Simulation summary

crystal & space group & theory & computed smallest direct gap [eV] \\
\hline
Al3BAs3Sb & Amm2 & mTASK & 1.597 \\